Simulation summary

With r²SCAN ΔSCF on r²SCAN+rVV10 geometries, we obtain for a surface Ni atom (bonded to 6 Al and 4 Ni, and to Sn of the adsorbate; 0.2 Å below the adsorbate-free surface's top heavy atom) beside reacted SnCl4 (split into Cl3Sn (on Al and Ni) and Cl (on Al and Ni)) on bare (110) face of NiAl (areal coverage of 1.08 per square nanometer) (remark: its lab check passed, but had no case like this; other products may be lower) a core-level Ni 2p3/2 binding energy (from the Fermi level, calibrated to one measured line) of 853.09 eV, a core-level Ni 2p3/2 binding-energy shift (relative to the substrate's own line) of 0.22 eV, an initial-state part of the Ni 2p3/2 shift (relative to the substrate's own line) of 0.16 eV and a final-state (screening) part of the Ni 2p3/2 shift (relative to the substrate's own line) of 0.06 eV.
With RPBE ΔSCF on r²SCAN+rVV10 geometries, we obtain for a surface Ni atom (bonded to 5 Si, and to Al of the adsorbate; 0.1 Å below the adsorbate-free surface's top heavy atom) beside intact adsorbed AlMe2Cl on pristine NiSi(010) in the Pnma setting with b as the smallest lattice parameter (areal coverage of 0.89 per square nanometer) (remark: its lab check passed, but had no case like this; the thin slab distorts; the surface is metastable, as it has a lower form; its calibration, in a metal, may not carry over; at best metastable, as a reacted form is lower) a core-level Ni 2p3/2 binding energy (from the Fermi level, calibrated to one measured line) of 853.33 eV.